DFT results

[hybrid DFT (HSE06)] Pd₁₃Pt₃ (space group Amm2, orthorhombic), neutral Pt antisite on the Pd site (site 7 of 7), 32 atoms/cell: D(E) averaged from about 0.4 eV below to about 0.4 eV above EF = 1.246 states/eV per atom
[DFT (PBEsol)] SnGe₅Si₂ (space group P3m1, trigonal), As replacing Si (site 3 of 4), 6.25% As-doped: unit cell dimension a = 4.031 angstrom, lattice parameter c = 26.64 angstrom, average distance from the dopant site to its 4 nearest neighbors = 2.528 angstrom, relative change in volume per atom = 0.421 %
[DFT (r2SCAN)] CoIr, (010) film, approximately 8 Å in thickness, {0001}-oriented in the parent hexagonal frame, platinum in place of the outermost cobalt (remark: doubtful): electron work function = 5.48 eV
[r2SCAN+D3(BJ)] K3AuSe2 (space group R-3c), neutral K vacancy, 24-atom cell: net μ_spin per cell = 1 μB, largest local magnetic moment (spin contribution) = 0.086 μB
[SG4] CdNa₆Ge₂ (space group C2/m, monoclinic), Sb replacing Cd, 1 out of 4 (remark: doubtful: it includes the strain energy of another functional's geometry): substitution energy = 0.08 eV
[hybrid DFT (HSE06)] (110)-oriented ZrHf₂N surface (space group Pnna, orthorhombic), film thickness 9.4 Å (remark: doubtful: it includes the strain energy of another functional's geometry): surface formation energy = 2.27 J/m²
[hybrid DFT (HSE06)] Nb5W3 (space group P4/mmm), (110) surface, 4.5 Å film: D(E) averaged from about 0.2 eV below to about 0.2 eV above EF = 1.209 states/eV per atom
[TPSS] Sn₃SeTe₂ (space group P3̄m1, trigonal), P replacing Se, 1 out of 4: calculated occupied-unoccupied gap = 0.000 eV